Calculated properties

(11-20) hafnium monosilicide surface [No. 194], 3.7-Å-thick slab / DFT (PBE) (remark: doubtful) / density of states N(E) averaged over approximately E_F ± 0.2 eV 0.446 states/eV per atom
WMoN2 [Pmm2], (110) surface, 5.0 Å film / r2SCAN meta-GGA / density of states N(E) averaged over approximately E_F ± 0.2 eV 0.512 states/eV per atom
W [Im-3m], (111) surface, 3.6 Å film / LDA (VWN) / density of states N(E) averaged over approximately E_F ± 0.2 eV 1.793 states/eV per atom
(11-20) MoZrN2 surface [No. 187], 5.9-Å-thick slab / DFT (PBEsol) / density of states N(E) averaged over approximately E_F ± 0.2 eV 0.698 states/eV per atom
AlBaSi [No. 187] / DFT-LDA / density of states N(E) averaged over approximately E_F ± 0.2 eV 0.565 states/eV per atom / Fermi-surface average of v_F 4.385 10⁵ m/s
MnVP [No. 129] / DFT (PBEsol) / density of states N(E) averaged over approximately E_F ± 0.2 eV 0.792 states/eV per atom / spin polarization around the Fermi energy -27.35 % / maximum atom-resolved spin moment 1.412 μ_B
(100) TiAsTe surface [No. 71], 7.1-Å-thick slab / DFT-LDA (remark: doubtful) / density of states N(E) averaged over approximately E_F ± 0.2 eV 0.520 states/eV per atom
(010) NiPdSi2 surface [No. 31], 16.1-Å-thick slab / RPBE / density of states N(E) averaged over approximately E_F ± 0.2 eV 0.400 states/eV per atom
FeNi, (001)-oriented film, ~9 Å slab cut parallel to {110} of the cubic parent structure, with Cu occupying the outermost Fe sites / r2SCAN meta-GGA / density of states N(E) averaged over approximately E_F ± 0.2 eV 0.789 states/eV per atom / spin polarization around the Fermi energy -61.03 % / maximum atom-resolved spin moment 3.076 μ_B
Ru2Rh [Cmcm], (001) surface, 4.3 Å film / optB88-vdW / density of states N(E) averaged over approximately E_F ± 0.2 eV 1.433 states/eV per atom
MoTaS4 [No. 12], freestanding sheet, 1 ML / PBE+D3(BJ) / density of states N(E) averaged over approximately E_F ± 0.2 eV 0.448 states/eV per atom
(010) NiFeB2 surface [No. 11], 9.0-Å-thick slab / DFT (PBE) (remark: doubtful) / density of states N(E) averaged over approximately E_F ± 0.2 eV 0.546 states/eV per atom
RuPdNiSi6 [I4mm], (100) surface, 7.8 Å film / DFT (PBEsol) / density of states N(E) averaged over approximately E_F ± 0.2 eV 0.286 states/eV per atom
(0001) IrMn3 surface [No. 194], 5.9-Å-thick slab / DFT (PBE) (remark: doubtful) / density of states N(E) averaged over approximately E_F ± 0.2 eV 1.630 states/eV per atom
PbGeCTe [No. 156] / DFT (PBE) / density of states N(E) averaged over approximately E_F ± 0.2 eV 0.240 states/eV per atom / Fermi-surface average of v_F 12.20 10⁵ m/s
Nb2CN [No. 156] / vdW-DF-C09 / density of states N(E) averaged over approximately E_F ± 0.2 eV 0.697 states/eV per atom